Calculated properties

Task: estimate the PBEsol result for SrCaZnAs2 (space group Cmc21) (+1.6% biaxial strain in the (100) plane, other dimensions held).
Answer: lowest optical phonon at the zone centre (negative if imaginary) 76.02 cm⁻¹